scheelite HfGeO4, (001) face, film thickness 7.8 Å by DFT (PBEsol) -> surface energy σ 1.14 J/m^2
Sr3CaPb2Ti2O12 in P-4, tetragonal by DFT (PBEsol) -> theoretical density 6.443 g cm⁻³, nearest-neighbor distance averaged over all atoms 2.084 angstrom, unit-cell parameter a 5.622 angstrom, unit cell dimension c 8.195 angstrom, average distance between Sr and its 8 nearest neighbours 2.685 angstrom, average distance between Ca and its 8 nearest neighbours 2.634 angstrom